First-principles data

intergranular diffusion of Si along the Σ5 (310)[001] symmetrical tilt boundary in fcc Ir was studied in RPBE (remark: the same calculation in r2SCAN missed its lab check), where its Em of the substitutional Si–Ir vacancy pair along [001] equals 1.34 eV, its Em of the substitutional Si–Ir vacancy pair along [13̄0] equals 1.54 eV, its diffusion barrier of the Si interstitial or interstitialcy along [001] equals 1.81 eV and its diffusion barrier of the Si interstitial or interstitialcy along [13̄0] equals 1.99 eV.